DFT results

Within PBEsol on HSE06 geometries, a vanadium-for-lanthanum substitution in hexagonal lanthanum oxide (space group P-3m1) (charge +1, spin 1/2, about Cs symmetry, nucleus: V with 4 O at 1.77 to 1.86 Å, part of the defect and with the most spin) (remark: not checked against measurements) is found to have a quadrupole coupling eQVzz/h of ⁵¹V of 6.72 MHz.
A vanadium-for-silicon substitution in orthorhombic disilicon dinitride oxide (space group Cmc2_1) (charge 0, spin 1/2, about C1 symmetry, nucleus: V with 1 O at 1.75 Å and 3 N at 1.84 to 1.85 Å, part of the defect and with the most spin) was studied in HSE06 (remark: not checked against measurements), where its quadrupole coupling eQVzz/h of ⁵¹V equals -6.72 MHz and its field-gradient asymmetry η equals 0.61.